Computed values

(0 1 0) HfO2 surface (space group #18), 5.1 Å thick film
functional: DFT-PBEsol
surface energy: 2.7 J m⁻²

(1 0 0) TiW2 surface (space group #69), 4.7 Å thick film
functional: DFT-PBEsol
surface energy: 3.3 J m⁻²

(1 0 0) HfZrO4 surface (space group #4), 15.1 Å thick film
functional: DFT-PBEsol
surface energy: 1.9 J m⁻²

(1 1 0) CoRuAl2 surface (space group #123), 6.2 Å thick film
functional: SevenNet-0 (machine-learned potential)
surface energy: 2.3 J m⁻²

Hf2CN (space group P-3m1), (10-10) surface, 5.4 Å film
functional: DFT (LDA)
surface energy: 2.9 J m⁻²

(1 1 1) Al3Ag surface (space group #221), 7.0 Å thick film
functional: DFT-PBEsol
surface energy: 0.7 J m⁻²

(0 0 1) theta-Al2O3 surface (space group #12), 21.9 Å thick film
functional: rigid-ion Morse (force field)
surface energy: 2.5 J m⁻²
lab value: Al2O3 (phase not stated): mean surface energy = 0.905 J/m² (face)

(1 0 0) InGa4As5 surface (space group #44), 4.1 Å thick film
functional: DFT-PBE
surface energy: 0.4 J m⁻²

(1 1 0) KRbAu2 surface (space group #225), 14.5 Å thick film
functional: r2SCAN+rVV10
remark: doubtful: it includes the strain energy of another functional's geometry
surface energy: 0.3 J m⁻²

HgZnSeTe (space group P3m1), (11-20) surface, 8.6 Å film
functional: DFT-PBE
remark: doubtful: it includes the strain energy of another functional's geometry
surface energy: 0.1 J m⁻²

(0 0 1) α-MgH2 surface, 13.5 Å thick film
functional: DFT-PBEsol
surface energy: 0.8 J m⁻²

lautite (CuAsS) (space group #62), (0 1 0) facet, 5.6 Å thick film
functional: DFT-r2SCAN
remark: doubtful: it includes the strain energy of another functional's geometry
surface energy: 0.5 J m⁻²

W2Mo5 (space group C2/m), (001) surface, 15.5 Å film
functional: DFT-r2SCAN
remark: doubtful: it includes the strain energy of another functional's geometry
surface energy: 3.5 J m⁻²

(11-20) Hg5SSe2Te2 surface (space group #160), 9.0 Å thick film
functional: DFT-PBE
surface energy: 0.1 J m⁻²

(11-20) α-Ta2C surface (space group #164), 6.2 Å thick film
functional: PET-OMat-S (machine-learned potential)
surface energy: 3.3 J m⁻²

(11-20) CuPt-ordered GaAlAs2 surface, 4.1 Å thick film
functional: PBE+D3(BJ)
remark: doubtful: it includes the strain energy of another functional's geometry
surface energy: 0.7 J m⁻²

(11-20) CdSnPAs surface (space group #160), 6.4 Å thick film
functional: DFT (LDA)
remark: doubtful: it includes the strain energy of another functional's geometry
surface energy: 0.7 J m⁻²

(1 0 0) Cu2ZnPbS4 surface (space group #82), 13.9 Å thick film
functional: DFT-PBE
surface energy: 0.6 J m⁻²

(0 1 0) HfZrTiN3 surface (space group #44), 4.4 Å thick film
functional: DFT-PBEsol
surface energy: 1.6 J m⁻²

(1 1 0) NiCuAl2 surface (space group #123), 6.1 Å thick film
functional: WC
remark: doubtful: it includes the strain energy of another functional's geometry
surface energy: 1.5 J m⁻²

(10-10) 2H-InAs surface, 11.1 Å thick film
functional: DFT (LDA)
remark: doubtful: it includes the strain energy of another functional's geometry
surface energy: 0.6 J m⁻²
lab value: InAs (F-43m): surface energy = 0.43 J/m² (single crystal, (110) face, indentation)

(11-20) HfMoN2 surface (space group #187), 3.6 Å thick film
functional: DFT (LDA)
remark: doubtful: it includes the strain energy of another functional's geometry
surface energy: 1.9 J m⁻²

(1 1 0) CsTlClI surface (space group #99), 14.1 Å thick film
functional: DFT-PBE
surface energy: 0.1 J m⁻²

(11-20) RuIrSi4 surface (space group #166), 4.0 Å thick film
functional: DFT (LDA)
remark: doubtful: it includes the strain energy of another functional's geometry
surface energy: 1.6 J m⁻²